Simulation summary

[HSE] monoclinic ZrO2 (P21/c), Sc on Zr's site next to interstitial H, in its lowest form at each charge (remark: the pair may not be bound; not checked against measurements): (2-/0) defect level above the top of the valence band = 4.30 eV, dε(0/-2)/dP, referenced to the VBM = 11 meV/GPa, rate of change with pressure of E_C − E_T for the (0/-2) level = -15 meV/GPa
[HSE] an O vacancy in amorphous In-Ga oxide (In:Ga = 1:1), mean over 12 sites with 1 In + 2 Ga around the O site, Fermi level at the conduction band minimum, against ½O2 (remark: a learned potential made the glass; not checked against measurements): defect formation energy, q = +2 = 2.82 eV
[r²SCAN] amorphous In-Ga-Zn oxide (In:Ga:Zn = 4:1:1), In atom (bonded to 6 O; to 5 O without the defect; 2.56 Å from the defect) at interstitial H (charge +1; as a hydroxyl; nearest metals Zn at 2.4 Å, Zn at 2.5 Å, In at 2.6 Å, Ga at 2.6 Å and Ga at 2.8 Å) (remark: such values missed their lab check, which had only other elements; a learned potential made the glass): nuclear quadrupole interaction constant C_Q(¹¹⁵In) = -300 MHz, asymmetry parameter of the nuclear quadrupole interaction = 0.80
[rev-vdW-DF2] bare Au(111), ordered monolayer of the carboxylic acid C7H5F9O2 (R-COOH → RCOO* + ½ H2, R = 1H,1H,2H,2H-perfluorohexyl), 3.43 molecules per nm², 1 per cell (remark: this kind of calculation missed its lab check; without the herringbone reconstruction): monolayer thickness (top atom of the uncoated surface to top atom of the molecules, excluding H) = 10.0 Å
[r²SCAN] amorphous In-Zn oxide (In:Zn = 1:5), O atom (bonded to 4 Zn; 3.26 Å from the defect) at an O vacancy (charge 0; the missing O was bonded to 1 In and 3 Zn; nearest metals Zn at 1.3 Å, Zn at 1.5 Å, Zn at 2.1 Å, In at 2.6 Å and In at 3.4 Å) (remark: not checked against measurements; a learned potential made the glass; includes a lasting rearrangement of the glass; with the core hole its sign may differ): initial-state ΔBE(O 1s) vs. the O mean in the defect-free film = 0.35 eV, O 1s binding energy shift in the initial-state approximation, relative to the same atom without the defect = 0.18 eV
[GGA-PBEsol] Ti-for-Mo substitution at the CSL interface of tetragonal MoSi2(110) and WC-type TaN(0001) (Ta-terminated), one solute atom per 0.71 nm², matched at 4:9 surface cells, rotated by 0.1°, TaN strained by 2.8% and 2.5% (remark: the same calculation in r2SCAN missed its lab check; an idealized interface, with no sites tried inside the TaN; the conductor would break within itself first): Rice-Wang strengthening energy per solute atom (positive = strengthening, negative = embrittling), solute remaining on the TaN surface = 1.78 eV
[rev-vdW-DF2] adsorbed antimony cluster of 4 atoms on clean MgO(100), lowest form found, unreacted with the surface (remark: the same calculation in r2SCAN+rVV10 missed its lab check): island binding energy per atom with respect to well-separated adatoms (> 0 if bound) = 1.87 eV, E_(N−1) + E_1 − E_N (adsorbed clusters and isolated adatom) = 2.90 eV, cluster binding energy per atom with respect to atoms in vacuum (> 0 if bound) = 2.57 eV, splitting energy into 2-atom + 2-atom adsorbed clusters = 2.57 eV
[r2SCAN+rVV10] amorphous Y2Si2O7, reaction Si-O + HF → Si-F + H-O of one molecule with one Si-O bond, at one 1.61 Å bond picked for a low transition state, with the attacked Si bonded to 4 O, and the leaving O to 1 Si and 2 Y at angles of 88° and 141° to the bond (remark: this method missed its lab check on reaction energies; a learned potential made the glass; other bonds change too; the search is unsure in glasses with a metal; the molecule splits at another bond first; the attacked bond doesn't fully break): reaction energy ΔE referenced to the isolated molecule and the bare glass, negative if favorable = -0.50 eV
[r2SCAN + T-matrix] 4H-SiC, Ag replacing C, 4H polytype, hexagonal (h) C site, charge +3 (remark: not checked against measurements; the defect's scattering is probably a little low; a charged defect's resonance can depend on the cell's size): lowest resonant phonon-scattering frequency, sharp or broad, from the scattering phase shifts = 1.8 THz
[PBEsol ΔSCF on r2SCAN+rVV10 geometries] clean Mo(110), O atom (bonded to C and Hf, and to Mo of the surface; one of 3 alike) of intact adsorbed Hf(OEt)4, coverage 0.65 per nm² (remark: its lab check passed, but had no case like this): O 1s BE (vs. E_F, one-point calibration to experiment) = 531.59 eV
[PBEsol ΔSCF on r2SCAN+rVV10 geometries] clean W(110), C atom (in CH3; bonded to 3 H, and to 3 W of the surface) of the adsorbed product of the step AlMe2(OiPr) → AlMe(OiPr)* + Me*, coverage 0.88 per nm² (remark: not checked against measurements; the product may have lower forms): C 1s core-level shift vs. C bonded to 3 H and Al in gaseous AlMe2(OiPr) (adsorbate-free surface work function added) = -0.17 eV
[rev-vdW-DF2//r2SCAN+rVV10] Ge(100)-(2×1), with one F on each dimer atom, etch step (*Ge)2GeF2 + Br(g) → (*Ge)GeBrF2 + *Ge• (Br• breaking the Ge-Ge back bond; once the site has reacted with 1 F2), 1.28 nm² cell (remark: not checked against measurements; a structure isn't fully relaxed; its electronic state is in doubt; without the halogen atom's spin-orbit coupling): reaction energy from the separated reactants to the product = -1.49 eV
[HSE] SiO2 on the polar faces of GaN, added O atom (bonded to 3 Ga at 1.95 to 2.00 Å; 0.3 Å into the amorphous SiO2 from the interface at the Ga face (0001) of GaN) at a Ga dangling bond (backed by three N) with added O (charge -1; 0.2 Å into the GaN from the interface at the Ga face (0001) of GaN) in a stack (remark: one small model of the interface): IAO partial charge on O in the ground state = -0.76 e
[rev-vdW-DF2 with HSE06 band edges] Si2CN4 (Aea2), K on Si's site, with the pure elements as reservoirs (remark: not converged with the cell's size; an unsure finite-size correction; not checked against measurements): defect formation energy E^f for a mid-gap Fermi level = 5.50 eV, defect charge state q (E_F at midgap) = -3 e
[r2SCAN+rVV10] bare CoSi2(111) slab whose topmost trilayer is Si–Co–Si, surface Co atom (bonded to 7 Si, and to Cl and Mo of the adsorbate; 0.4 Å below the adsorbate-free surface's top heavy atom) beside reacted MoOCl4 (split into Cl2MoO (on Co and Si), Cl (on Si) and Cl (on Co and Si)), coverage 0.91 per nm² (remark: other products may be lower): distance from Co to its nearest bonded Si neighbour = 2.35 Å, Co-Si bond length (max) = 2.46 Å, bond length between surface Co and adsorbate Cl = 2.42 Å, bond length between surface Co and adsorbate Mo = 2.59 Å
[RPBE//rev-vdW-DF2] Al(C2H5)2(MeCp) adsorbed on Al-terminated D023-ZrAl3(110) (remark: the same calculation in rev-vdW-DF2 missed its lab check; some starts fell apart, so it may be short-lived): adsorption energy ΔE_ads (exothermic negative) = 0.24 eV, formation energy relative to Al(s), CH4(g) and H2(g) = 10.76 eV
[RPBE on rescaled rev-vdW-DF2 geometries] subsurface interstitial F under the Si-terminated hexagonal MoSi2(10-11) surface, the most weakly bound atom of an adsorbed layer of 9.8 F atoms/nm² (7 per cell), with the others left on the surface, most stable site 2.15 to 4.3 Å deep (remark: the same calculation in rev-vdW-DF2 missed its lab check on pure metals; metastable, as a structure with a displaced host atom lies lower; reference state: metastable, as a structure with a displaced host atom lies lower): energy with respect to surface-adsorbed F = 4.54 eV
[r2SCAN+rVV10] bare Cr2O3(01-12), top Cr atom (originally bonded to 5 O) carrying 1 CH3COO (the surface has 1 H on its O atoms), 1.32 nm² cell: Cr Bader charge = 1.86 e, total net charge on the ligands (Bader) = -0.69 e, Δz(Cr), outward positive = 0.10 Å, minimum Cr-surface bond length = 1.91 Å, number of surface atoms still bonded to the Cr atom = 5
[r2SCAN with a full core hole] a-InZnO (In:Zn = 5:1), O atom (neighbours Zn at 2.00 Å (which has 5 O), In at 2.09 Å (6 O), In at 2.12 Å (6 O); 2.66 Å from the defect) at an O vacancy (charge +2; the missing O was bonded to 4 In; nearest metals In at 2.0 Å, In at 2.5 Å, In at 2.9 Å, In at 3.0 Å and Zn at 3.2 Å), 1 eV broadening, energy scale calibrated to ZnO's measured peak (remark: such values missed their lab check; a learned potential made the glass; includes a lasting rearrangement of the glass): O K-edge absorption onset at a cross section of 0.25 Mb = 530.92 eV, O K-edge XAS intensity-weighted average energy (IWAE, 528–548 eV) = 538.30 eV, X-ray absorption peak energy E_p (O K edge, 1st of 2 peaks) = 533.0 eV, energy of the 2nd of 2 maxima in the oxygen K-edge X-ray absorption spectrum = 538.3 eV
[LAK on r2SCAN geometries] amorphous oxide with a metal composition of In:Ga:Zn = 10:1:1, O atom (bonded to 3 In and 1 Zn; 3.85 Å from the defect) at an O vacancy with one H 3.1 Å away (charge -1; as H on metal; the missing O was bonded to 4 In; the metals nearest to the vacant site are In at 1.7 Å, In at 1.9 Å, In at 2.2 Å, In at 3.1 Å and In at 3.7 Å) (remark: such values missed their lab check; a learned potential made the glass; it may ionize in a larger cell; metals trap two of the electrons, and in HSE06 such forms are almost never as stable as charge +1): nuclear quadrupole coupling constant C_Q of ¹⁷O = -2.67 MHz
[PBE0-D3(BJ)//ωB97X-D3(BJ)] the gas-phase dissociative ionization e⁻ + BMe2(CH2SiMe3) → BMe2⁺ + CH2SiMe3 + 2 e⁻ (remark: not checked against measurements): thermodynamic threshold (T = 0 K) = 10.45 eV
[r²SCAN] amorphous Ga-Zn oxide (Ga:Zn = 1:1), H atom (neighbours Ga at 1.55 Å (which has 3 O); nearest O at 2.54 and 2.73 Å) at an O vacancy holding one H (charge 0; as H on metal; the missing O was bonded to 2 Ga and 1 Zn; nearest metals Ga at 1.8 Å, Ga at 1.8 Å, Ga at 3.5 Å, Zn at 3.6 Å and Zn at 3.6 Å) (remark: not checked against measurements; a learned potential made the glass; this form is never the stable one in HSE06): isotropic part of the ¹H hyperfine tensor = 136 MHz, principal value of A(¹H) with the smallest magnitude = 130 MHz, ¹H hyperfine interaction along the principal axis of second-strongest coupling = 132 MHz, largest-magnitude principal value of the ¹H hyperfine tensor = 147 MHz
[r²SCAN] RhSi (#198), B20 structure, in tension along [100], other stresses relaxed: relative change in volume ΔV/V_0 under 6.2% tensile strain = 2.4 %, relative change in volume ΔV/V_0 under 7.5% tensile strain = 3.1 %
[r2SCAN ΔSCF] a-GaZnO (Ga:Zn = 1:2), O atom (neighbours Zn at 1.87 Å (which has 4 O), Ga at 1.91 Å (3 O), Zn at 2.00 Å (4 O), Zn at 2.14 Å (5 O); 2.58 Å from the defect) at an O vacancy holding one H (charge -1; as H on metal; the missing O was bonded to 1 Ga and 3 Zn; nearest metals Zn at 1.7 Å, Ga at 1.9 Å, Zn at 1.9 Å, Zn at 2.0 Å and Zn at 3.5 Å) (remark: not checked against measurements; a learned potential made the glass; it may ionize in a larger cell; metals trap two of the electrons, and in HSE06 such forms are almost never as stable as charge +1; without the cell's charged background, about 0.2 eV higher per unit of positive charge): O 1s core-level binding energy shift relative to the O average in the defect-free film = -0.48 eV
[r²SCAN] a-GaZnO (Ga:Zn = 2:1), O atom (bonded to 2 Ga; 3.61 Å from the defect) at interstitial H (charge -1; as H on metal; nearest metals Zn at 1.6 Å, Ga at 1.8 Å, Ga at 2.9 Å, Zn at 3.1 Å and Zn at 3.2 Å) (remark: not checked against measurements; a learned potential made the glass; usually not the lowest form at this charge; without the cell's charged background, about 0.2 eV higher per unit of positive charge; with the core hole its sign may differ): initial-state ΔBE(O 1s) vs. the O mean in the defect-free film = -0.69 eV, O 1s binding energy shift in the initial-state approximation, relative to the same atom without the defect = 0.06 eV
[dielectric-dependent range-separated hybrid r2SCAN] free-standing 2H-MoTe2 ML with W at one Mo site and an H atom adsorbed beside it (remark: the same atoms are lower as another defect; such values missed their lab check): (0/+) defect level above the top of the valence band = 1.13 eV, (0/+) defect level below the bottom of the conduction band = 0.77 eV, defect level ε(+1/0) with respect to the vacuum level = -4.27 eV, (-/0) defect level above the top of the valence band = 1.49 eV, (-/0) defect level below the bottom of the conduction band = 0.41 eV, defect level ε(0/-1) with respect to the vacuum level = -3.91 eV
[DD-r2SCAN] rutile SnO2 (P42/mnm), F on O's site next to Zn on Sn's site, in its lowest form at each charge (remark: the supercell may bias an open shell's anisotropy; not checked against measurements): minimum principal component of the elastic dipole tensor for q = 0 (positive = expansive) = -5.4 eV, intermediate eigenvalue of the elastic dipole tensor in charge state 0 (positive for lattice expansion) = 1.7 eV, largest eigenvalue of the defect force-dipole tensor at charge 0 (positive when the defect expands the lattice) = 12.0 eV
[r²SCAN] Ti at the Σ3(111)[1-10] coherent twin boundary in fcc Al, substituting for Al, 2.89 solute atoms per nm² (remark: the solute's site lies off the boundary plane): shortest Ti-Al contact = 2.80 Å, normal expansion relative to the clean grain boundary = -0.02 Å
[HSE] wurtzite AlN (#186), B–Sc complex (B_Al–Sc_Al), charge +1, spin 1/2, about Cs symmetry, nucleus: Al with 4 N at 1.88 to 1.90 Å, 4.61 Å from the atom with the most spin, mean of 2 alike (remark: the isotropic part lacks core polarization): isotropic component of the aluminum-27 hyperfine interaction = 3.49 MHz, axial part b of the aluminum-27 hyperfine interaction (A∥ = A_iso + 2b) = 1.17 MHz
[r²SCAN] a-InGaO (In:Ga = 1:2), Ga atom (bonded to 4 O; 3.67 Å from the defect) at an O vacancy (charge +2; the missing O was bonded to 2 In and 1 Ga; nearest metals In at 2.2 Å, In at 2.3 Å, Ga at 2.8 Å, Ga at 3.3 Å and Ga at 3.5 Å) (remark: not checked against measurements; a learned potential made the glass; includes a lasting rearrangement of the glass; without the cell's charged background, about 0.2 eV higher per unit of positive charge; with the core hole its sign may differ): initial-state ΔBE(Ga 1s) vs. the Ga mean in the defect-free film = -0.40 eV, Ga 1s binding energy shift in the initial-state approximation, relative to the same atom without the defect = -0.21 eV
[rev-vdW-DF2] reaction TiBr4* + H* → TiBr3* + HBr* on Al-terminated γ-TiAl(110) precovered with 8.8 H per nm², 1.37 nm² cell (remark: this method missed its lab check on clean surfaces' barriers; the layer rearranges into a higher form than its reference, and a lower one may exist; the path's real top is probably higher; only an estimate, as no saddle converged; the clean surface's value is doubtful): TS energy shift, covered minus clean surface, gas-referenced = 0.87 eV
[HSE] beta-Si3N4 (#176), vanadium replacing Si, charge -2, spin 3/2, about Cs symmetry, nucleus: Si with 4 N at 1.64 to 1.75 Å, 3.14 Å from the atom with the most spin (remark: the isotropic part lacks core polarization): ²⁹Si A-tensor principal component of least magnitude = -5.59 MHz, ²⁹Si hyperfine parameter A_2 (principal values ordered by magnitude) = -6.71 MHz, largest-magnitude principal component of A(²⁹Si) = -7.35 MHz